First-principles data

Cl3Zr (space group P63/mcm, No. 193), P-for-Cl substitution (PCl), 1-in-18 replacement | DFT-LDA (remark: doubtful: it includes the strain energy of another functional's geometry) | substitutional energy 2.71 eV
S4SnTi (space group P3m1, No. 156), Sb-for-Sn substitution (SbSn), 1-in-4 replacement | PBE+D3(BJ) (remark: doubtful: the moment doesn't fit the electron count, so bands are partly filled on this k-mesh) | total spin magnetic moment of the cell 0.652 μ_B | maximum site-projected spin moment 0.087 μ_B
In8S3Se4Te, two-dimensional structure | GGA-PBE (remark: doubtful: the cell and its end members may not have kept one structure) | mixing energy relative to isostructural In2SeS and In2SeTe sheets -2.747 meV atom⁻¹
FeSb2Sc6 (space group P-62m, No. 189) | GGA-PBEsol | D(E) averaged from about 0.4 eV below to about 0.4 eV above E_F 0.971 states/eV per atom
Si2TaTi, (100)-oriented slab, ~7 Å thick, indexed on the ordered crystal's axes, outermost Ti replaced by V | GGA-PBE | magnetic moment per atom 0.09 μ_B/atom
alpha-quartz SiO2 (space group P3221), (0001) surface, 9.1 Å film | r2SCAN+D3(BJ) | VBM depth below vacuum 8.70 eV; vs lab value: SiO2 (amorphous): ionisation energy 9.4 eV
P2Zr (space group Pnma, No. 62), (010) facet, 7.0 Å slab | DFT-LDA | D(E) averaged from about 0.2 eV below to about 0.2 eV above E_F 0.305 states/eV per atom
Al2N4ScY (space group Cmmm, No. 65) | SevenNet-l3i5 (machine-learned potential) (remark: doubtful: the cell and its end members may not have kept one structure) | ΔH_mix relative to YSc3N4 (Cmmm) and YAl3N4 (Cmmm) 159.8 meV atom⁻¹
beta-tin Si (space group I41/amd, No. 141), (001) facet, 4.6 Å slab | DFT-LDA (remark: doubtful: it includes the strain energy of another functional's geometry) | surface formation energy 1.13 J m-2; vs lab value: Si (Fd-3m): surface energy 1.23 J/m² ({111} implied)
Al2AsGaSr (space group P3m1, No. 156), Ge-for-Ga substitution (GeGa), 1-in-6 replacement | GGA-PBEsol | D(E) averaged from about 0.4 eV below to about 0.4 eV above E_F 0.259 states/eV per atom
F6Li2Ti (space group P42/mnm, No. 136), (001) facet, 8.9 Å slab | PET-MAD-S 1.6+D3(BJ) (machine-learned potential) | surface formation energy 0.47 J m-2
scheelite-type CaO4Se, (001) facet, 8.7 Å slab | HSE06@PBE | electron affinity (EA) 3.40 eV